With r2SCAN with HSE06's shift, we obtain for Ge49Se28S23 glass (at.%) (remark: a learned potential made the glass) a refractive index at a wavelength of 1550 nm of 3.222.
Calculations on amorphous Y31Hf29Al26Si14 oxide with r2SCAN with HSE06's shift (remark: a learned potential made the glass) yield a calculated Tauc bandgap Eg of 5.81 eV and a refractive index at a wavelength of 633 nm of 1.882.
With r²SCAN, we obtain for amorphous Ti43Zr29Hf28 oxide (remark: a learned potential made the glass) a DC dielectric constant of 23.2.
Calculations on amorphous Y61Zr33Ta6 oxide with r²SCAN (remark: a learned potential made the glass) yield a DC dielectric constant of 20.5.
With r²SCAN, we obtain for amorphous Hf68Zr21Ti11 oxide (remark: a learned potential made the glass) a DC dielectric constant of 21.0.
With r2SCAN with HSE06's shift, we obtain for Ge34As14Se23S29 glass (at.%) (remark: a learned potential made the glass) a refractive index at a wavelength of 1550 nm of 2.808.
With r2SCAN+rVV10, we obtain for (SnO2)0.5(GeO2)0.28(ZnO)0.22 glass (remark: a learned potential made the glass) a mass density (ρ) of 5.745 g/cm3, an elastic modulus of 102 GPa, a ⟨CN_cation⟩ of 5.22, an average bond length d_avg of 1.993 Å and a formation energy of -1.70 eV atom⁻¹.
Calculations on As50Te32Se18 glass (at.%) with r2SCAN+rVV10 (remark: a learned potential made the glass) yield a mass density (ρ) of 5.051 g/cm3, an elastic modulus of 19.3 GPa, an average coordination number of 2.52, an average bond length d_avg of 2.557 Å and a formation energy of 0.0741 eV atom⁻¹.
With r2SCAN+D3, we obtain for Si11.5As48Se40.5 glass (at.%) (remark: a learned potential made the glass) a calculated Eg excluding tail states of 1.67 eV.
Calculations on Hf0.95Al0.05O1.56N0.28 glass with r2SCAN with HSE06's shift (remark: a learned potential made the glass) yield a calculated Tauc bandgap Eg of 4.35 eV and a refractive index at a wavelength of 633 nm of 2.198.
Calculations on (Al2O3)0.449(HfO2)0.348(MgO)0.203 glass with r2SCAN with HSE06's shift (remark: a learned potential made the glass) yield a calculated Tauc bandgap Eg of 5.88 eV and a refractive index at a wavelength of 633 nm of 1.785.
Calculations on amorphous Fe52Co21Si17Nb10 with r²SCAN (remark: a learned potential made the glass) yield a mass density (ρ) of 7.493 g/cm3, an average coordination number of 12.5, an average bond length d_avg of 2.603 Å and a formation energy of -0.0649 eV atom⁻¹.
Calculations on (TiO2)0.57(Al2O3)0.266(HfO2)0.165 glass with r2SCAN+rVV10 (remark: a learned potential made the glass) yield a mass density (ρ) of 4.523 g/cm3, an elastic modulus of 150 GPa, a ⟨CN_cation⟩ of 5.34, an average bond length d_avg of 1.920 Å and a formation energy of -3.33 eV atom⁻¹.
With r2SCAN+rVV10, we obtain for (SiO2)0.68(MgO)0.32 glass (remark: a learned potential made the glass) a mass density (ρ) of 2.529 g/cm3, an elastic modulus of 75.4 GPa, a ⟨CN_cation⟩ of 4.16, an average bond length d_avg of 1.757 Å and a formation energy of -2.96 eV atom⁻¹.
Calculations on glassy Ta49Ti34B17 (at.%) with r²SCAN (remark: a learned potential made the glass) yield a mass density (ρ) of 11.13 g/cm3, an average coordination number of 12.0, an average bond length d_avg of 2.827 Å and a formation energy of -0.0466 eV atom⁻¹.
Calculations on (Al2O3)0.454(TiO2)0.385(La2O3)0.085(SrO)0.077 glass with r2SCAN+rVV10 (remark: a learned potential made the glass) yield a mass density (ρ) of 3.781 g/cm3, an elastic modulus of 119 GPa, a ⟨CN_cation⟩ of 5.14, an average bond length d_avg of 2.004 Å and a formation energy of -3.32 eV atom⁻¹.
Calculations on (Al2O3)0.265(Y2O3)0.25(SiO2)0.485 glass with r²SCAN (remark: a learned potential made the glass) yield a DC dielectric constant of 9.99.
With r2SCAN with HSE06's shift, we obtain for (Ta2O5)0.205(GeO2)0.361(TiO2)0.313(ZrO2)0.12 glass (remark: a learned potential made the glass) a calculated Tauc bandgap Eg of 4.43 eV and a refractive index at a wavelength of 633 nm of 2.022.
With r2SCAN+rVV10, we obtain for Ge36Sb16Te31Se17 glass (at.%) (remark: a learned potential made the glass) a mass density (ρ) of 5.407 g/cm3, an elastic modulus of 26.2 GPa, an average coordination number of 2.94, an average bond length d_avg of 2.666 Å and a formation energy of -0.000163 eV atom⁻¹.
Calculations on amorphous Ge32As13Te55 with r2SCAN with HSE06's shift (remark: a learned potential made the glass) yield a refractive index at a wavelength of 1550 nm of 4.423.
Calculations on (HfO2)0.703(Ta2O5)0.176(ZrO2)0.085(Al2O3)0.036 glass with r²SCAN (remark: a learned potential made the glass) yield a DC dielectric constant of 19.8.
Calculations on (Al2O3)0.513(Lu2O3)0.257(SiO2)0.23 glass with r2SCAN+rVV10 (remark: a learned potential made the glass) yield a mass density (ρ) of 4.993 g/cm3, an elastic modulus of 126 GPa, a ⟨CN_cation⟩ of 4.89, an average bond length d_avg of 1.944 Å and a formation energy of -3.35 eV atom⁻¹.
Calculations on TiO2–GeO2 glass (89 mol% TiO2, 11 mol% GeO2) with r2SCAN+rVV10 (remark: a learned potential made the glass) yield a mass density (ρ) of 3.952 g/cm3, an elastic modulus of 107 GPa, a ⟨CN_cation⟩ of 5.43, an average bond length d_avg of 1.924 Å and a formation energy of -3.11 eV atom⁻¹.
Calculations on Ge48As11Te27Se14 glass (at.%) with r2SCAN with HSE06's shift (remark: a learned potential made the glass; this method failed a lab check: Tauc gap, between like materials) yield a calculated Tauc bandgap Eg of 0.379 eV.
Calculations on (Al2O3)0.504(BaO)0.496 glass with r2SCAN+rVV10 (remark: a learned potential made the glass) yield a mass density (ρ) of 3.907 g/cm3, an elastic modulus of 70.6 GPa, a ⟨CN_cation⟩ of 5.05, an average bond length d_avg of 2.235 Å and a formation energy of -3.23 eV atom⁻¹.
Calculations on (Ta2O5)0.425(SiO2)0.507(Nb2O5)0.067 glass with r2SCAN with HSE06's shift (remark: a learned potential made the glass) yield a calculated Tauc bandgap Eg of 4.66 eV and a refractive index at a wavelength of 633 nm of 1.941.
With r2SCAN+rVV10, we obtain for Sb40Te24S36 glass (at.%) (remark: a learned potential made the glass) a mass density (ρ) of 4.884 g/cm3, an elastic modulus of 19.1 GPa, an average coordination number of 2.53, an average bond length d_avg of 2.659 Å and a formation energy of -0.128 eV atom⁻¹.
Calculations on ZrO2–SiO2 glass (68 mol% ZrO2, 32 mol% SiO2) with r2SCAN with HSE06's shift (remark: a learned potential made the glass) yield a calculated Tauc bandgap Eg of 5.24 eV and a refractive index at a wavelength of 633 nm of 1.972.
With r2SCAN+rVV10, we obtain for TiO2–ZrO2–HfO2 glass (59 mol% TiO2, 22 mol% ZrO2, 19 mol% HfO2) (remark: a learned potential made the glass) a mass density (ρ) of 5.421 g/cm3, an elastic modulus of 144 GPa, a ⟨CN_cation⟩ of 6.06, an average bond length d_avg of 2.025 Å and a formation energy of -3.48 eV atom⁻¹.
Calculations on Al2O3–Sc2O3 glass (75 mol% Al2O3, 25 mol% Sc2O3) with r2SCAN with HSE06's shift (remark: a learned potential made the glass) yield a calculated Tauc bandgap Eg of 5.88 eV and a refractive index at a wavelength of 633 nm of 1.797.
With r2SCAN with HSE06's shift, we obtain for Ge21Sb20Te59 glass (at.%) (remark: a learned potential made the glass; this method failed a lab check: Tauc gap, between like materials) a calculated Tauc bandgap Eg of 0.633 eV.
With r²SCAN, we obtain for (SiO2)0.549(ZrO2)0.249(CaO)0.166(B2O3)0.036 glass (remark: a learned potential made the glass) a DC dielectric constant of 8.40.